DFT results

formula; case; theory; remark; result
(2×2)-O_hcp/Ru(0001) at θ_O = 0.25; "Cl atom (bonded to Si; one of 3 alike) of intact adsorbed Si2Cl6, coverage 0.99 per nm²"; r2SCAN ΔSCF on r2SCAN+rVV10 geometries; "not checked against measurements; at best metastable, as a reacted form is lower"; "ΔBE(Cl 2p3/2) vs. Cl bonded to Si in Si2Cl6(g) (adsorbate-free surface work function Φ added) -2.12 eV; initial-state term of ΔEB(Cl 2p3/2) relative to Cl attached to Si in Si2Cl6 gas, after adding the work function Φ of the adsorbate-free surface -0.39 eV; electronic relaxation part of the work-function-corrected chlorine 2p3/2 XPS shift vs. Cl attached to Si in Si2Cl6 vapour (Φ of the adsorbate-free surface added) -1.73 eV"
bare Mo(110) surface; "Cl atom (in Cl2Ti; bonded to Ti, and to Mo of the surface) of the adsorbed product of the step TiCl3* → TiCl2* + Cl* (earlier: TiCl4 dissociates at its bond to Cl), coverage 0.89 per nm²"; RPBE ΔSCF on r2SCAN+rVV10 geometries; "not checked against measurements; the product may have lower forms"; ΔBE(Cl 2p3/2) vs. Cl bonded to Ti in TiCl4(g) (adsorbate-free surface work function Φ added) -2.48 eV
amorphous SiO2 with 4.1 OH per nm²; "Cl atom (in AlCl; bonded to Al) of the adsorbed product of the step O-H* + O-AlMeCl* → (O)2AlCl* + CH4 (earlier: AlMe2Cl monomer binds at O-H and loses Me as CH4), coverage 0.69 per nm²"; HSE06 ΔSCF on r2SCAN+rVV10 geometries; "not checked against measurements; one small patch, and a learned potential made the glass; the surface is metastable, as it has a lower form; the product may have lower forms"; core-level Cl 2p3/2 binding-energy shift (relative to Cl bonded to Al in gaseous AlMe2Cl) -0.40 eV
(OH + H)/Si(100)-(2×1) (one pair per dimer, all OH on one side of the row); "Cl atom (in Cl2HSi; bonded to Si; one of 2 alike) of reacted SiHCl3 (split into Cl2H2OSi (with OH from the slab, with no bond to the surface) and Cl (on Si)), coverage 0.85 per nm²"; PBEsol ΔSCF on r2SCAN+rVV10 geometries; "not checked against measurements; other products may be lower"; Cl 2p3/2 core-level shift (CLS) from the line of Cl bound to Si in gas-phase SiHCl3 -1.99 eV